First-principles data

KTaAs2 (potassium tantalum arsenide) [I-42d, No. 122] by WC → theoretical bandgap energy 0.7 eV